formula	symmetry	theory	result	experiment
FeSiAl	I4mm	PBEsol	magneto-crystalline anisotropy energy (MAE) per volume (positive values favour an easy axis) -0.619 MJ/m³; element-resolved orbital moment for the most magnetic element 0.015 μ_B; Poisson's ratio (Hill) 0.273	-
CoPt3	I4/mmm, tetragonal	LDA	magneto-crystalline anisotropy energy (MAE) per volume (positive values favour an easy axis) 8.941 MJ/m³; element-resolved orbital moment for the most magnetic element 0.002 μ_B; Poisson's ratio (Hill) 0.333; speed of sound (longitudinal, polycrystalline) 4.702 km/s; polycrystalline transverse sound velocity 2.353 km/s; θD from the mean sound velocity 328.0 K	CoPt3 (phase not stated): magnetic anisotropy constant 0.38 MJ/m³ (uniaxial perpendicular Ku, polycrystalline MBE film grown on silica at 300 C)